{"compound": "WMo3Se8", "space_group": "P-6m2", "method": "r2SCAN+rVV10", "magnetization M [μ_B/atom]": 0.0}
{"compound": "CeY₄S₇", "space_group": "Cm, #8", "method": "r2SCAN", "remark": "the magnetic order is undecided", "magnetization M [μ_B/atom]": 0.1}
{"compound": "rock-salt SnTe", "space_group": "Fm-3m", "method": "PBEsol", "magnetization M [μ_B/atom]": 0.0}
{"compound": "FePd₁₅Sn₄", "space_group": "P4/mmm, #123", "method": "r2SCAN", "remark": "the magnetic order is undecided", "magnetization M [μ_B/atom]": 0.2}
{"compound": "rock-salt CaTe", "space_group": "Fm3̄m, #225", "method": "r2SCAN+rVV10", "magnetization M [μ_B/atom]": 0.0}
{"compound": "ScCu₂", "space_group": "I4/mmm, #139", "method": "r2SCAN", "magnetization M [μ_B/atom]": 0.0}
{"compound": "ScV₂O₆", "space_group": "Pnc2, #30", "method": "r2SCAN+U", "remark": "the magnetic order is undecided", "magnetization M [μ_B/atom]": 0.1}
{"compound": "Dy2Tm3Ge4", "space_group": "P21/c", "method": "r2SCAN", "remark": "4f moments left out", "magnetization M [μ_B/atom]": 0.0}
{"compound": "Mg₂Ni₉O₁₃", "space_group": "Cm, #8", "method": "r2SCAN", "remark": "the magnetic order is undecided", "magnetization M [μ_B/atom]": 0.0}
{"compound": "Fe3PtN", "space_group": "Pm-3m", "method": "r2SCAN", "magnetization M [μ_B/atom]": 1.7, "experiment": "saturation moment per atom = 1.55 μB"}
{"compound": "MnPt2", "space_group": "I41/amd", "method": "r2SCAN", "magnetization M [μ_B/atom]": 0.0}
{"compound": "β-Na₂CuP₂O₇", "method": "r2SCAN+U", "magnetization M [μ_B/atom]": 0.0}
{"compound": "Li₂BaGa₂Ge₂", "space_group": "R3̄m, #166", "method": "r2SCAN", "magnetization M [μ_B/atom]": 0.0}
{"compound": "MnTi₂S₆", "space_group": "P3̄m1, #164", "method": "HSE06", "remark": "the magnetic order is undecided", "magnetization M [μ_B/atom]": 0.0}
{"compound": "FeAl₂O₄", "space_group": "I4₁/amd, #141", "method": "r2SCAN+U", "magnetization M [μ_B/atom]": 0.0}
{"compound": "MnFe₂Ga₃", "space_group": "P4/mmm, #123", "method": "r2SCAN", "magnetization M [μ_B/atom]": 0.0}